Computed values

We ran HISS on fluorine substituting for oxygen in amorphous InGaZnO4 generated with a cooling rate of 270 K/ps (EF − E_CBM = 0, vs. ½F2 and ½O2) (remark: a learned potential made the glass; not checked against measurements) and found that its formation energy standard deviation among defect sites, charge +1 is 0.42 eV.
When the F_O defect in a-In-Zn-O (In/Zn = 1/5) (EF − E_CBM = 0, vs. ½F2 and ½O2) is calculated with r2SCAN meta-GGA (remark: a learned potential made the glass; not checked against measurements; some of its traps are shallow in r2SCAN, and may ionise in a larger cell), the formation energy standard deviation among defect sites, charge -1 is 0.47 eV.
When interstitial H in amorphous In-Zn oxide (In:Zn = 1:1) (Fermi level at the conduction band minimum, against ½H2) is calculated with DD-PBE0 (remark: a learned potential made the glass; not checked against measurements), the formation energy standard deviation among defect sites, charge +1 is 0.18 eV.
When F_i in a-In-Ga-Zn-O (In:Ga:Zn = 4:2:3) (EF at the CBM, referenced to ½F2) is calculated with HISS (remark: a learned potential made the glass; not checked against measurements), the formation energy standard deviation among defect sites, charge -1 is 0.52 eV.
We ran DD-PBE0 on an O vacancy holding two H in amorphous In-Ga oxide (In:Ga = 1:5) (Fermi level at the conduction band minimum, against ½O2 and ½H2) (remark: a learned potential made the glass; not checked against measurements) and found that its formation energy standard deviation among defect sites, charge +2 is 0.53 eV and its formation energy standard deviation among defect sites, charge 0 is 0.20 eV.
We ran HSE06 hybrid DFT on F_i in a-In-Ga-Zn-O (In:Ga:Zn = 1:3:2) (EF at the CBM, referenced to ½F2) (remark: a learned potential made the glass; not checked against measurements) and found that its formation energy standard deviation among defect sites, charge -1 is 0.20 eV.
When F on O's site in amorphous In-Ga-Zn oxide (In:Ga:Zn = 3:1:1) (Fermi level at the conduction band minimum, against ½F2 and ½O2) is calculated with HSE06 hybrid DFT (remark: a learned potential made the glass; not checked against measurements; some sites trap no further electrons), the formation energy standard deviation among defect sites, charge +1 is 0.36 eV.
We ran HSE06 (relaxed in HSE06) on H_i in a-In-Ga-Zn-O (In:Ga:Zn = 1:2:1) (EF at the CBM, referenced to ½H2) (remark: a learned potential made the glass; not checked against measurements) and found that its formation energy standard deviation among defect sites, charge +1 is 0.27 eV and its site-to-site standard deviation of the defect formation energy (q = -1, hydride only for q = -1) is 0.37 eV.
We ran DD-PBE0 on F_i in a-In-Ga-Zn-O (In:Ga:Zn = 10:1:1) (EF at the CBM, referenced to ½F2) (remark: a learned potential made the glass; not checked against measurements) and found that its formation energy standard deviation among defect sites, charge -1 is 0.33 eV.
When O interstitial in an amorphous In-Zn mixed oxide (In:Zn = 1:3 by moles of metal) (EF at the CBM, referenced to ½O2) is calculated with DD-PBE0 (remark: a learned potential made the glass; not checked against measurements, and a related check on crystals missed), the formation energy standard deviation among defect sites, charge 0 is 0.13 eV and the formation energy standard deviation among defect sites, charge -2 is 0.26 eV.
When F_O in amorphous In-Ga-Zn-O (In:Ga:Zn = 5:1:6) (EF − E_CBM = 0, vs. ½F2 and ½O2) is calculated with HSE06 hybrid DFT (remark: a learned potential made the glass; not checked against measurements; some sites trap no further electrons), the formation energy standard deviation among defect sites, charge +1 is 0.28 eV.
We ran r2SCAN meta-GGA on an O vacancy holding one H in amorphous In-Zn oxide (In:Zn = 5:1) (Fermi level at the conduction band minimum, against ½O2 and ½H2) (remark: a learned potential made the glass; not checked against measurements; some of its traps are shallow in r2SCAN, and may ionise in a larger cell) and found that its formation energy standard deviation among defect sites, charge -1 is 0.67 eV.
When an O vacancy in amorphous In-Zn oxide (In:Zn = 1:2) (Fermi level at the conduction band minimum, against ½O2) is calculated with HSE06 hybrid DFT (remark: a learned potential made the glass; not checked against measurements), the formation energy standard deviation among defect sites, charge +2 is 0.67 eV.
We ran HISS on an O vacancy holding two H in amorphous In-Ga-Zn oxide (In:Ga:Zn = 1:3:6) (Fermi level at the conduction band minimum, against ½O2 and ½H2) (remark: a learned potential made the glass; not checked against measurements) and found that its formation energy standard deviation among defect sites, charge +2 is 0.22 eV and its formation energy standard deviation among defect sites, charge 0 is 0.42 eV.
When N_O in amorphous In-Ga-Zn-O (In:Ga:Zn = 3:1:2) (EF − E_CBM = 0, vs. ½N2 and ½O2) is calculated with HSE06 hybrid DFT (remark: a learned potential made the glass; not checked against measurements, and a related check on crystals missed; a single hole may be bound too weakly), the formation energy standard deviation among defect sites, charge 0 is 0.13 eV.
We ran r2SCAN meta-GGA on N_O in amorphous In-Ga-Zn-O (In:Ga:Zn = 3:2:1) (EF − E_CBM = 0, vs. ½N2 and ½O2) (remark: a learned potential made the glass; not checked against measurements, and a related check on crystals missed) and found that its formation energy standard deviation among defect sites, charge +1 is 0.46 eV and its formation energy standard deviation among defect sites, charge -1 is 0.32 eV.